First-principles data

- Ce3ZrO8 [Pm-3m]: MACE-MPA-0 (machine-learned potential) (remark: doubtful: the cell and its end members may not have kept one structure) ΔE_mix vs. Fm-3m CeO2 and Fm-3m ZrO2 18.02 meV atom⁻¹
- cubic CeO8Zr3 [Pm-3m, no. 221]: r2SCAN (remark: doubtful: the cell and its end members may not have kept one structure) ΔE_mix vs. Fm-3m CeO2 and Fm-3m ZrO2 36.67 meV atom⁻¹